When Se on Si's site next to interstitial N in diamond cubic Si in Fd-3m (charge +1, Cs symmetry) is calculated with PBEsol at r²SCAN's lattice, the mean distance from N to 3 Si neighbours (for the defect's N, 64-site cell, one k-point) is 1.743 Å.